Computed values

Q: What does Boltzmann equation in r²SCAN give for sulvanite-type Cu$_3$NbSe$_4$?
A: The relative coherence contribution to the lattice thermal conductivity at room temperature (BTE, r2SCAN) is 1.22 %, the ratio of largest to smallest principal lattice thermal conductivity at room temperature from the phonon Boltzmann equation at the r²SCAN level is 1.00, the lattice contribution to the thermal conductivity along the least conducting axis at room temperature, calculated by solving the BTE with the r²SCAN functional is 5.63 W m-1 K-1, the mean relative phonon linewidth at room temperature (r2SCAN) is 1.6 % and the isotropic average of the lattice thermal conductivity at room temperature at the r2SCAN level is 5.63 W m-1 K-1.

Task: estimate the Boltzmann equation in r²SCAN result for calcium scandium oxide (CaSc$_2$O$_4$) in Pnma.
Answer: relative coherence contribution to the lattice thermal conductivity at room temperature (BTE, r2SCAN) 9.64 %, ratio of largest to smallest principal lattice thermal conductivity at room temperature from the phonon Boltzmann equation at the r²SCAN level 2.40, smallest principal value of the lattice thermal conductivity tensor at room temperature calculated with the r²SCAN functional 4.78 W m-1 K-1, average frequency-normalised phonon linewidth at room temperature (Boltzmann transport, r2SCAN) 1.83 % and mean κ$_{lat}$ at room temperature obtained by solving the phonon Boltzmann equation with r2SCAN force constants 7.04 W m-1 K-1

Q: What does Boltzmann equation in r²SCAN+rVV10 give for SO3 in P21/c?
A: The relative coherence contribution to the lattice thermal conductivity at room temperature (BTE, r2SCAN) is 8.56 %, the ratio of largest to smallest principal lattice thermal conductivity at room temperature from the phonon Boltzmann equation at the r²SCAN level is 5.64, the lattice contribution to the thermal conductivity along the least conducting axis at room temperature, calculated by solving the BTE with the r²SCAN functional is 0.93 W m-1 K-1, the average frequency-normalised phonon linewidth at room temperature (Boltzmann transport, r2SCAN) is 3.32 % and the average lattice thermal conductivity at room temperature (r2SCAN+rVV10) is 2.38 W m-1 K-1.

Task: estimate the Boltzmann equation in r²SCAN+rVV10 result for silver aluminum tin selenide (AgAlSnSe$_4$) in I$\bar{4}$.
Answer: relative coherence contribution to the lattice thermal conductivity at room temperature (BTE, r2SCAN) 3.18 %, ratio of largest to smallest principal lattice thermal conductivity at room temperature from the phonon Boltzmann equation at the r²SCAN level 1.08, lattice contribution to the thermal conductivity along the least conducting axis at room temperature, calculated by solving the BTE with the r²SCAN functional 1.94 W m-1 K-1, average frequency-normalised phonon linewidth at room temperature (Boltzmann transport, r2SCAN) 2.18 % and average lattice thermal conductivity at room temperature (r2SCAN+rVV10) 2 W m-1 K-1

Q: What does Boltzmann equation in r²SCAN+rVV10 give for CuPt-ordered Ga2AsP in R3m?
A: The relative coherence contribution to the lattice thermal conductivity at room temperature (BTE, r2SCAN) is 0.00 %, the ratio of largest to smallest principal lattice thermal conductivity at room temperature from the phonon Boltzmann equation at the r²SCAN level is 1.09, the lattice contribution to the thermal conductivity along the least conducting axis at room temperature, calculated by solving the BTE with the r²SCAN functional is 40.50 W m-1 K-1, the average frequency-normalised phonon linewidth at room temperature (Boltzmann transport, r2SCAN) is 0.60 % and the average lattice thermal conductivity at room temperature (r2SCAN+rVV10) is 43.0 W m-1 K-1.
When GaP0.5As0.5 (alloy, F-43m) is measured, the thermal conductivity is 0.14 W/(cm K), or 14 W/(m K) (polycrystal, 273 K, Te-, Se- or Si-doped, n = 2-4e18 cm-3).

Q: What does Boltzmann equation in r²SCAN give for copper platinum fluoride (CuPtF$_6$) in P$\bar{1}$?
A: The relative coherence contribution to the lattice thermal conductivity at room temperature (BTE, r2SCAN) is 13.28 % and the average frequency-normalised phonon linewidth at room temperature (Boltzmann transport, r2SCAN) is 3.44 %.

Q: What does Boltzmann equation in r²SCAN give for calcium mercury zinc sulfide (CaHgZn$_2$S$_4$) in I$\bar{4}$2m?
A: The relative coherence contribution to the lattice thermal conductivity at room temperature (BTE, r2SCAN) is 10.44 %, the ratio of largest to smallest principal lattice thermal conductivity at room temperature from the phonon Boltzmann equation at the r²SCAN level is 1.46, the smallest principal value of the lattice thermal conductivity tensor at room temperature calculated with the r²SCAN functional is 1.28 W m-1 K-1, the average frequency-normalised phonon linewidth at room temperature (Boltzmann transport, r2SCAN) is 3.00 % and the mean κ$_{lat}$ at room temperature obtained by solving the phonon Boltzmann equation with r2SCAN force constants is 1.68 W m-1 K-1.

Task: estimate the Boltzmann equation in r²SCAN result for zinc-blende MgS.
Answer: relative coherence contribution to the lattice thermal conductivity at room temperature (BTE, r2SCAN) 0.41 %, ratio of largest to smallest principal lattice thermal conductivity at room temperature from the phonon Boltzmann equation at the r²SCAN level 1.00, lattice contribution to the thermal conductivity along the least conducting axis at room temperature, calculated by solving the BTE with the r²SCAN functional 43.24 W m-1 K-1, average frequency-normalised phonon linewidth at room temperature (Boltzmann transport, r2SCAN) 0.63 %, mean κ$_{lat}$ at room temperature obtained by solving the phonon Boltzmann equation with r2SCAN force constants 43.24 W m-1 K-1 and direction-averaged κ$_L$ (r2SCAN, 300 K, 20 nm grains) 10.19 W m-1 K-1

Q: What does Boltzmann equation in r²SCAN give for calcium aluminum oxide (CaAl$_4$O$_7$) in C2/c?
A: The relative coherence contribution to the lattice thermal conductivity at room temperature (BTE, r2SCAN) is 7.00 %, the ratio of largest to smallest principal lattice thermal conductivity at room temperature from the phonon Boltzmann equation at the r²SCAN level is 1.53, the lattice contribution to the thermal conductivity along the least conducting axis at room temperature, calculated by solving the BTE with the r²SCAN functional is 7.98 W m-1 K-1, the average frequency-normalised phonon linewidth at room temperature (Boltzmann transport, r2SCAN) is 1.18 % and the isotropic average of the lattice thermal conductivity at room temperature at the r2SCAN level is 9.66 W m-1 K-1.

Task: estimate the Boltzmann equation in r²SCAN+rVV10 result for CuPt-ordered GaAlAs$_2$.
Answer: relative coherence contribution to the lattice thermal conductivity at room temperature (BTE, r2SCAN) 0.15 %, ratio of largest to smallest principal lattice thermal conductivity at room temperature from the phonon Boltzmann equation at the r²SCAN level 1.17, lattice contribution to the thermal conductivity along the least conducting axis at room temperature, calculated by solving the BTE with the r²SCAN functional 39.65 W m-1 K-1, average frequency-normalised phonon linewidth at room temperature (Boltzmann transport, r2SCAN) 0.33 % and average lattice thermal conductivity at room temperature (r2SCAN+rVV10) 44.0 W m-1 K-1
Experiment gives Al0.5Ga0.5As (alloy, F-43m) a thermal conductivity of 11 W/(m K) (alloy).

Task: estimate the Boltzmann equation in r²SCAN+rVV10 result for Pt1 Sb1 Si1 in Pbca.
Answer: relative coherence contribution to the lattice thermal conductivity at room temperature (BTE, r2SCAN) 0.53 %, ratio of largest to smallest principal lattice thermal conductivity at room temperature from the phonon Boltzmann equation at the r²SCAN level 1.69, lattice contribution to the thermal conductivity along the least conducting axis at room temperature, calculated by solving the BTE with the r²SCAN functional 12.53 W m-1 K-1, average frequency-normalised phonon linewidth at room temperature (Boltzmann transport, r2SCAN) 0.47 % and average lattice thermal conductivity at room temperature (r2SCAN+rVV10) 16.6 W m-1 K-1

Q: What does Boltzmann equation in r²SCAN give for yttrium tungsten oxide (Y$_6$WO$_{12}$) in R$\bar{3}$?
A: The relative coherence contribution to the lattice thermal conductivity at room temperature (BTE, r2SCAN) is 11.80 %, the ratio of largest to smallest principal lattice thermal conductivity at room temperature from the phonon Boltzmann equation at the r²SCAN level is 1.32, the lattice contribution to the thermal conductivity along the least conducting axis at room temperature, calculated by solving the BTE with the r²SCAN functional is 4.09 W m-1 K-1, the average frequency-normalised phonon linewidth at room temperature (Boltzmann transport, r2SCAN) is 2.47 % and the isotropic average of the lattice thermal conductivity at room temperature at the r2SCAN level is 4.53 W m-1 K-1.